DFT-r2SCAN run on amorphous In-Ga oxide (In:Ga = 1:1), O atom (neighbours Ga at 1.86 Å (which has 4 O), In at 2.19 Å (5 O), In at 2.21 Å (6 O), In at 2.45 Å (6 O); 2.72 Å from the defect) at interstitial H (charge -1; as H on metal; nearest metals In at 1.8 Å, In at 2.1 Å, In at 3.1 Å, Ga at 3.3 Å and Ga at 3.3 Å) (remark: not checked against measurements; a learned potential made the glass; usually not the lowest form at this charge; includes a lasting rearrangement of the glass; without the cell's charged background, about 0.2 eV higher per unit of positive charge; with the core hole its sign may differ) finished: initial-state contribution to the O 1s binding energy shift from the average over O atoms in the defect-free film = 0.11 eV, O 1s BE shift (initial state only, same atom, defective minus pristine) = 0.23 eV
DFT-r2SCAN run on amorphous In-Ga-Zn oxide (In:Ga:Zn = 1:1:2), O atom (bonded to 1 In, 1 Ga and 1 Zn; 2.91 Å from the defect) at an O vacancy holding one H (charge -1; as H on metal; the missing O was bonded to 1 In, 1 Ga and 1 Zn; nearest metals Ga at 1.7 Å, In at 2.2 Å, Zn at 2.4 Å, Zn at 3.1 Å and Zn at 3.2 Å) (remark: not checked against measurements; a learned potential made the glass; it may ionize in a larger cell; metals trap two of the electrons, and in HSE06 such forms are almost never as stable as charge +1; without the cell's charged background, about 0.2 eV higher per unit of positive charge; with the core hole its sign may differ) finished: initial-state contribution to the O 1s binding energy shift from the average over O atoms in the defect-free film = -0.35 eV, O 1s BE shift (initial state only, same atom, defective minus pristine) = -0.08 eV
DFT-r2SCAN run on amorphous ternary oxide containing gallium and zinc in a mole ratio of 2 to 1, O atom (bonded to 2 Ga and 1 Zn; 2.56 Å from the defect) at an O vacancy (charge +2; the missing O was bonded to 3 Ga; nearest metals Ga at 2.1 Å, Ga at 2.1 Å, Ga at 2.6 Å, Ga at 2.8 Å and Zn at 2.9 Å) (remark: not checked against measurements; a learned potential made the glass; without the cell's charged background, about 0.2 eV higher per unit of positive charge; with the core hole its sign may differ) finished: initial-state contribution to the O 1s binding energy shift from the average over O atoms in the defect-free film = -0.06 eV, O 1s BE shift (initial state only, same atom, defective minus pristine) = -0.12 eV
DFT-r2SCAN run on amorphous Ga-Zn oxide (Ga:Zn = 1:1), O atom (neighbours Ga at 1.83 Å (which has 4 O), Zn at 1.96 Å (4 O), Zn at 2.10 Å (5 O), Zn at 2.19 Å (3 O); 2.8 Å from the defect) at interstitial H (charge -1; as H on metal; nearest metals Zn at 1.6 Å, Zn at 1.6 Å, Ga at 2.7 Å, Ga at 3.0 Å and Ga at 3.4 Å) (remark: not checked against measurements; a learned potential made the glass; usually not the lowest form at this charge; includes a lasting rearrangement of the glass; without the cell's charged background, about 0.2 eV higher per unit of positive charge; with the core hole its sign may differ) finished: initial-state contribution to the O 1s binding energy shift from the average over O atoms in the defect-free film = 0.39 eV, O 1s BE shift (initial state only, same atom, defective minus pristine) = 0.45 eV
DFT-r2SCAN run on amorphous In-Ga oxide (In:Ga = 1:5), O atom (bonded to 3 Ga; 2.88 Å from the defect) at an O vacancy holding one H (charge +1; as H on metal; the missing O was bonded to 3 Ga; nearest metals Ga at 1.9 Å, Ga at 2.2 Å, Ga at 2.5 Å, Ga at 3.4 Å and Ga at 3.4 Å) (remark: not checked against measurements; a learned potential made the glass; includes a lasting rearrangement of the glass; without the cell's charged background, about 0.2 eV higher per unit of positive charge; with the core hole its sign may differ) finished: initial-state contribution to the O 1s binding energy shift from the average over O atoms in the defect-free film = 0.15 eV, O 1s BE shift (initial state only, same atom, defective minus pristine) = 0.36 eV
DFT-r2SCAN run on amorphous In-Ga-Zn oxide (In:Ga:Zn = 1:2:1), O atom (of a hydroxyl; neighbours Ga at 1.87 Å (which has 4 O), Zn at 2.02 Å (4 O); H at 0.970 Å; 0.97 Å from the defect) at interstitial H (charge +1; as a hydroxyl; nearest metals Ga at 2.5 Å, Zn at 2.5 Å, Zn at 2.6 Å, In at 2.8 Å and Ga at 3.0 Å) (remark: not checked against measurements; a learned potential made the glass; without the cell's charged background, about 0.2 eV higher per unit of positive charge; with the core hole its sign may differ) finished: initial-state contribution to the O 1s binding energy shift from the average over O atoms in the defect-free film = 0.72 eV, O 1s BE shift (initial state only, same atom, defective minus pristine) = 1.04 eV
DFT-r2SCAN run on a-In–Ga–Zn–O with cation ratio In:Ga:Zn = 1:4:1, O atom (bonded to 1 In, 2 Ga and 1 Zn; 3.58 Å from the defect) at an O vacancy (charge +2; the missing O was bonded to 2 In and 1 Ga; nearest metals In at 2.3 Å, Ga at 2.7 Å, In at 2.8 Å, Ga at 3.1 Å and Ga at 3.3 Å) (remark: not checked against measurements; a learned potential made the glass; without the cell's charged background, about 0.2 eV higher per unit of positive charge; with the core hole its sign may differ) finished: initial-state contribution to the O 1s binding energy shift from the average over O atoms in the defect-free film = 0.35 eV, O 1s BE shift (initial state only, same atom, defective minus pristine) = 0.01 eV
DFT-r2SCAN run on amorphous In-Ga-Zn oxide (In:Ga:Zn = 2:3:1), O atom (bonded to 2 In and 1 Ga; 3.02 Å from the defect) at an O vacancy holding one H (charge -1; as H on metal; the missing O was bonded to 1 In, 1 Ga and 1 Zn; nearest metals In at 1.8 Å, Zn at 2.1 Å, Ga at 2.3 Å, In at 3.2 Å and In at 3.3 Å) (remark: not checked against measurements; a learned potential made the glass; it may ionize in a larger cell; metals trap two of the electrons, and in HSE06 such forms are almost never as stable as charge +1; includes a lasting rearrangement of the glass; without the cell's charged background, about 0.2 eV higher per unit of positive charge; with the core hole its sign may differ) finished: initial-state contribution to the O 1s binding energy shift from the average over O atoms in the defect-free film = -0.06 eV, O 1s BE shift (initial state only, same atom, defective minus pristine) = -0.10 eV